Calculated properties

mercury zinc telluride (HgZn₄Te₅) (space group Imm2, orthorhombic)
functional: PET-OMAD-S (machine-learned potential)
formation energy: -0.3 eV per atom

Ca5Bi2O2 (space group P4/mmm)
functional: PBEsol
formation energy: -1.8 eV per atom

Mn₂Fe₂InGa₃ intermetallic (space group Fmmm, orthorhombic)
functional: PBEsol
remark: not the ground state
formation energy: 0.0 eV per atom

CsNa₂SbSe₄ (space group I4̄2m, tetragonal)
functional: r²SCAN+SOC
formation energy: -1.0 eV per atom

hafnium tin oxide (HfSnO₄) (space group C2/m, monoclinic)
functional: r²SCAN+D3(BJ)
formation energy: -2.5 eV per atom

Nb₂Au₃ intermetallic (space group Immm, orthorhombic)
functional: r2SCAN
formation energy: -0.1 eV per atom

nickel gallium phosphide (NiGaP) (space group F4̄3m, cubic)
functional: r²SCAN+rVV10
formation energy: -0.3 eV per atom

HfNb₂Rh₆Zn₃ intermetallic (space group Immm, orthorhombic)
functional: PET-OMat-S (machine-learned potential)
formation energy: -0.6 eV per atom